DFT results

[r2SCAN+SOC] IrCu in P4/nmm, (100) surface, 10.8 Å film: WF = 4.78 eV